According to HSE06-D3(BJ)//r²SCAN+rVV10 with a ωB97M-V cluster correction, the etch step (*O)SiF3 + H2O(g) + H2O(g) → *OH + H2O(g) + SiF3(OH)(g) (H2O breaking the last Si-O back bond, with a second H2O as the proton's relay; once the site has reacted with 2 HF) on amorphous SiO₂ with a surface OH density of 4.1 nm⁻² (initial d(Si-F) = 1.56, 1.57, 1.57 Å and d(Si-O) = 1.60 Å at the reacting Si, 1.60 Å bond broken, cell area 1.45 nm²) (remark: r2SCAN+rVV10 missed its lab check on barriers; one patch of a glass that a learned potential made; one site of one small amorphous model; the surface is metastable, as it has a lower form) has an intrinsic activation barrier (referenced to the adsorbed reactants) of 0.77 eV, a relative TS energy (separated reactants = 0) of -0.44 eV, a reverse activation barrier with respect to the adsorbed final state of 0.29 eV and an overall activation energy (maximum energy rise from any state to any later state, desorption included) of 1.36 eV.
According to HSE06-D3(BJ)//r²SCAN+rVV10, the reaction Si-H* + Ru(PhEt)(Et-chd) → Si-Ru(PhEt)(Et-chd·H)* (Ru(PhEt)(Et-chd) = (1-ethyl-1,4-cyclohexadiene)(ethylbenzene)ruthenium) on H-capped silicon (100)-(2×1) surface, one H on each atom of the dimers (lateral cell area: 1.18 nm²) (remark: r2SCAN+rVV10 missed its lab check on barriers; a lower path may exist; crowded by its periodic images) has a ΔE‡ (from the adsorbed state) of 1.28 eV and an E_TS − E(separated reactants) of 0.49 eV.
At the r²SCAN+rVV10 level, the reaction SiH2Cl2(g) → SiH2Cl* + Cl* (dissociative adsorption; the two halves go to the two atoms of one dimer) at whichever two nearby dimer atoms give the lowest path (bare Si and bare Si) on clean Ge(001)-2×1, with its top layer of Si (2.56 nm² cell) (remark: this method missed its lab check on barriers) shows a transition-state energy relative to the adsorbed state of 0.04 eV, a saddle-point energy relative to the separated reactants of -0.38 eV, an activation energy of the reverse reaction of 1.95 eV and an energetic span δE, max(E_j − E_i) with state j after state i of 0.04 eV.
According to HSE06-D3(BJ)//r²SCAN+rVV10 with a CCSD(T) cluster correction, the reaction SiH4(g) → SiH3* + H* (dissociative adsorption) at two bonded surface atoms (bare Ge and bare Ge) on otherwise H-terminated Ge(110) (1.36 nm² slab cell) (remark: r2SCAN+rVV10 missed its lab check on barriers) has a transition-state energy relative to the adsorbed state of 0.89 eV, a saddle-point energy relative to the separated reactants of 0.57 eV, an activation energy of the reverse reaction of 2.27 eV and an energetic span δE, max(E_j − E_i) with state j after state i of 0.89 eV.